When orthorhombic LuGaO₃ (Cmcm, orthorhombic) is calculated with HSE06 hybrid DFT, the average volume per atom is 10.5 Å³/atom.
When VPd3Cu2 (P4/mmm) is calculated with PET-MAD-S 1.6 (machine-learned potential), the average volume per atom is 13.5 Å³/atom.